| compound | symmetry | method | shear modulus [GPa] | Young's modulus [GPa] |
|---|---|---|---|---|
| monoclinic Mn2NaO11P3 | C2/c | r2SCAN meta-GGA | 46 | 117 |
| orthorhombic MnPtZn2 | Pmmn | r2SCAN meta-GGA | 55 | 145 |